Simulation summary

formula & symmetry & system & theory & remark & result \\
\hline
rutile TiO$_2$ & - & Cr substitutional on Ti (CrTi), charge -1, spin 3/2, about D2h symmetry, nucleus: Ti with 6 O at 1.89 to 2.00 Å, 2.91 Å from the atom with the most spin, mean of 2 alike & DD-PBE0 on HSE06 geometries & not checked against measurements & quadrupole coupling eQVzz/h of ⁴⁷Ti -17.5 MHz \\
o-HfO$_2$ & Pca2$_1$ & O-Ti pair (O$_{i}$–Ti$_{Hf}$), charge +1, spin 1/2, about C1 symmetry, nucleus: Ti with 8 O at 1.91 to 2.70 Å, part of the defect, 2.16 Å from the atom with the most spin & HSE06 & not checked against measurements; this charge is never the stable one; the electron may be partly the host's own; the sign means little, as η is near 1 & quadrupole coupling eQVzz/h of ⁴⁷Ti -35.1 MHz; field-gradient asymmetry η 0.93 \\